Computed values

## MoTe2/MoTeSe bilayer
HSE06 with r2SCAN's spin-orbit shift results
calculated energy gap of MoTeSe: 1.59 eV
calculated energy gap of MoTe2: 1.37 eV